Simulation summary

formula; space group; system; functional; remark; result; lab value
SrAl2Se4; Cccm; Sn substituting for Al, 1 in 16; GGA-PBEsol; -; "net spin moment of the cell 1 μB; largest spin moment on one atom 0.167 μB"; -
CuMg4Pt5; P4/mmm, #123; (110) face, 8.3 Å slab; N12; doubtful: it includes the strain energy of another functional's geometry; surface energy 1.6 J/m²; -
Cl2Cs2I2Sn; I4/mmm, #139; -; HSE; -; calculated band gap 2.2 eV; optical gap = 2.62 eV (powder, diffuse reflectance)
Au2Cu2InSb; Imm2, #44; -; TASK; -; density of states within about 0.4 eV of the Fermi level 0.260 states/eV per atom; -
BMg2Pt6; P4/mmm, #123; neutral platinum self-interstitial (Pt_i), supercell of 36 atoms; GGA-PBEsol; -; density of states within about 0.4 eV of the Fermi level 0.482 states/eV per atom; -
FeMnNi2; R3m, #160; (11-20) face, 7.3 Å slab; optPBE-vdW; doubtful: it includes the strain energy of another functional's geometry; surface energy 2.4 J/m²; -
Ca2IrNi4Sb3; C222; Ag substituting for Ni (site 3 of 3), 1 in 12; HSE; -; density of states within about 0.4 eV of the Fermi level 0.537 states/eV per atom; -
IrNi3Si2; Pmc21; Fe substituting for Ni (next to 8 Ni and 5 Si), 1 in 12; HSE; -; substitution energy 0.5 eV; -
BaGe2In4; P42/mnm, #136; tin dopant on a germanium site (Sn_Ge), substitution level 1/8; r²SCAN+SOC; -; density of states within about 0.4 eV of the Fermi level 0.446 states/eV per atom; -
NbPd4; I4/m, #87; (100) face, 9.4 Å slab; r²SCAN; -; calculated band gap 0.0 eV; -
ordered In0.4Al0.6P; R3m, #160; (11-20) face, 8.0 Å slab; revTPSS; -; calculated band gap 1.4 eV; -
Ti2V2W3; R-3m, #166; (10-11) face, 7.5 Å slab; r²SCAN; -; "mean distance to the nearest neighbour 2.605 Å; distance between the film's outermost nuclei 6.764 Å; shortest distance between two atoms 2.576 Å"; -
delafossite AgAlO2; R-3m; P substituting for O, 1 in 26; r²SCAN; -; "net spin moment of the cell 1 μB; largest spin moment on one atom 0.355 μB"; -
IrSn2Zr6; P-62m, #189; -; r²SCAN+SOC; -; density of states within about 0.4 eV of the Fermi level 0.925 states/eV per atom; -
Ba3LaO12Ti4; P4/mmm, #123; neutral barium vacancy (V_Ba) (site 1 of 3), 40-atom cell, chemical potentials of the pure elements; HSE; doubtful: it includes the strain energy of another functional's geometry; formation energy 2.8 eV; -
MgHg2ZnS4; R3m; -; r²SCAN; -; hole mass (harmonic mean over directions) 0.314 m_e; -